[DFT (r2SCAN)] AuHf7O16 (P1, no. 1): calculated band gap = 0.81 eV
[DFT (r2SCAN)] Zr4CN3 (R-3m), interstitial Cl (remark: with one N atom pushed out of its site): volume that one added Cl atom takes up = 23.3 Å³
[DFT (r2SCAN)] HfNi2Si2 (I4/mmm, no. 139): density = 8.77 g/cm³, energy above competing phases = -7 meV/atom, cohesive energy = 5.78 eV/atom, states at Fermi level = 0.47 per eV per atom
[DFT (r2SCAN)] Sc4Co3Ru (P4/mmm): density = 6.03 g/cm³, energy above competing phases = 4 meV/atom, cohesive energy = 4.93 eV/atom, states at Fermi level = 0.36 per eV per atom
[r²SCAN+D4] LiYI4 (P2/m, no. 10), (1 0 1) surface plane: surface energy = 0.14 J/m²
[r²SCAN+rVV10] K6CdO4 (P63mc): shear modulus = 18 GPa, Young's modulus = 47 GPa
[DFT (r2SCAN)] Zr4Co2Cd2In3 (Pbam): volume = 19.9 Å³ per atom
[DFT (r2SCAN)] Ca8N5 (R-3), no spin: formation energy = -0.90 eV per atom